* orthorhombic CuGeAsS (Pca2₁, #29): r2SCAN+rVV10 net magnetization 0.0 μB per atom
* MgHgSn2As4 (I-4): DFT-r2SCAN EPC constant λ at a p-type doping level of 0.05 holes/atom (r2SCAN) 0.277, ω_log (r2SCAN, 0.05 holes/atom) 9.2 meV, T_c (anisotropic, r2SCAN, 0.05 holes/atom) 0.0 K, r2SCAN superconducting transition temperature at a doping of 0.05 holes per atom 0.0 K